Simulation summary

The band of the O-H stretch of OH bonded to Si (one mode per cell) at the reacting site after the step O-HfI3* + H2O → O-HfI2(OH)* + HI (earlier: HfI4 binds at O-H and loses I as HI) on hydroxylated (101) face of α-cristobalite SiO2 with 4.9 OH nm⁻² present as single silanols (cell covering 1.6 square nanometres) was studied in rev-vdW-DF2 (remark: such values missed their lab check in r2SCAN+rVV10; the product may have lower forms), where its harmonic wavenumber equals 3665 cm-1.
Within RPBE, a pair made of a Ta substitutional on W and an O substitutional on Se in 2H-tungsten diselenide (No. 194) (2H polytype, at the measured lattice, charge -1, Cs symmetry, local vibrational mode: the 3rd highest of 4) is found to have a harmonic wavenumber of 465 cm-1.
A pair made of interstitial Be and a Zn substitutional on Ga in wurtzite gallium nitride (charge +1, Cs symmetry, local vibrational mode: the 2nd highest of 7) was studied in r2SCAN (remark: may lie within the host's longitudinal optical band), where its harmonic wavenumber equals 782 cm-1.
The band of the rock of CH3 bonded to N (the 4th highest in wavenumber of 4 such; 5 modes per cell) at the reacting site after the step SiMe2(NMe2)2 → SiMe2(NMe2)* + NMe2* on bare α-Al2O3(0001) (1.4 nm² cell) was studied in r²SCAN+rVV10 (remark: such values missed their lab check in r2SCAN+rVV10; other bonds also changed, which the equation doesn't show; the product may have lower forms), where its harmonic wavenumber (intensity-weighted mean) equals 1122 cm-1 and its harmonic wavenumber with D in place of H equals 886 cm-1.
Within PBEsol, the band of the Mo-Cl stretch of Cl bonded to Mo (one mode per cell) at the reacting site after the step Si-H* + MoOCl4 → Si-MoOCl3* + HCl on dimerized Si(100) slab (2×1 reconstruction, one terminal H per dimer atom) (cell covering 1.2 square nanometres) (remark: the product may have lower forms) is found to have a harmonic wavenumber of 398 cm-1.
Within rev-vdW-DF2, the band of the Si-N stretch of NH2 bonded to Hf and Si (one mode per cell) at the reacting site after the step N-Hf(NH2)(NEtMe)2* + NH3 → N-Hf(NH2)2(NEtMe)* + HNEtMe (earlier: Hf(NEtMe)4 binds at N-H and loses NEtMe as HNEtMe, then NH3 replaces the grafted group's NEtMe with NH2, releasing HNEtMe) on β-Si3N4(0001) covered with NH2 (6.0 nm⁻²) and NH (6.0 nm⁻²) (cell covering 1.5 square nanometres) (remark: such values missed their lab check in r2SCAN+rVV10; the product may have lower forms) is found to have a harmonic wavenumber of 769 cm-1.
The band of the bend of OH bonded to two Hf (the 4th highest in wavenumber of 5 such; 2 modes per cell) at the reacting site after the step O-H* + (O)2HfCl2* → (O)3HfCl* + HCl (earlier: HfCl4 binds at O-H and loses Cl as HCl, then the grafted group loses Cl as HCl to another O-H; one surface proton had also moved) on hydroxylated (001)-oriented monoclinic HfO2 surface with 7.6 × 10¹⁴ bridging OH/cm² (cell covering 1.1 square nanometres) was studied in rev-vdW-DF2 (remark: such values missed their lab check in r2SCAN+rVV10; the product may have lower forms), where its harmonic wavenumber (intensity-weighted mean) equals 818 cm-1.
The band of the bend of SH bonded to Ge and Hf (the higher in wavenumber of 2 such; one mode per cell) at the reacting site after the step S-H* + HfCl4 → S-HfCl3* + HCl on Ge(100)-(2×1), with one SH and one H on each dimer, and every SH on the same side of the row (1.3 nm² cell) was studied in rev-vdW-DF2 (remark: the product may have lower forms), where its harmonic wavenumber equals 671 cm-1.
Si on Al's site next to a vacancy of Al in wurtzite AlN (P63mc) (charge -2, C1 symmetry, local vibrational mode: the only one, mainly a stretch of N-Si) was studied in PBEsol at r²SCAN's lattice, where its harmonic wavenumber equals 973 cm-1.
Within rev-vdW-DF2, the band of the symmetric C-H stretch of CH3 bonded to Al (the lower in wavenumber of 2 such; one mode per cell) at the reacting site before the step AlMe2* → AlMe* + Me* (earlier: AlMe3 monomer dissociates at its bond to Me) on adsorbate-free amorphous InGaZnO4 (cell covering 1.2 square nanometres) (remark: such values missed their lab check in r2SCAN+rVV10; one small patch, and a learned potential made the glass) is found to have a harmonic wavenumber of 2874 cm-1.
Within rev-vdW-DF2, the band of the C-H stretch of CH bonded to two C and Mo (the higher in wavenumber of 2 such; 2 modes per cell) at the reacting site after the step aniline → NHPh* + H* (aniline dissociates at a bond to H) on bare Mo(110) (1.1 nm² cell) (remark: such values missed their lab check in r2SCAN+rVV10; the product may have lower forms) is found to have a harmonic wavenumber (intensity-weighted mean) of 3067 cm-1.